Computed values

With r2SCAN+U, we obtain for langbeinite-type Mo₃Ni₂Cs₂O₁₂ a formation energy of -1.9 eV per atom. Calculations on ZnSb₂Se (#160) with HSEsol yield a net magnetic moment of 0.0 μB per atom. With Meep, on r2SCAN with the gap of HSE06, we obtain for La13Bi11O24Se12 (Amm2) (gap: HSE06, wavelength: 633, pitch: 285, height: 316) an efficiency of a flat lens's zone at 633 nm of 71 %. With Boltzmann equation in PET-OMat, on a structure that the potential relaxed and DFT didn't, we obtain for CrLu₂SbO₇ (#15) (temperature: 300) (remark: without scattering by spins) a mean lattice thermal conductivity at 300 K by the Boltzmann equation in a learned potential of 2.41 W/(m K), a lattice thermal conductivity in its best direction at 300 K by the Boltzmann equation in a learned potential of 2.64 W/(m K), a lattice thermal conductivity in its worst direction at 300 K by the Boltzmann equation in a learned potential of 2.28 W/(m K), a ratio of the best direction's lattice thermal conductivity to the worst's at 300 K by the Boltzmann equation in a learned potential of 1.16, a mean lattice thermal conductivity with one isotope of each element at 300 K by the Boltzmann equation in a learned potential of 2.41 W/(m K) and a lattice thermal conductivity along a at 300 K by the Boltzmann equation in a learned potential of 2.30 W/(m K).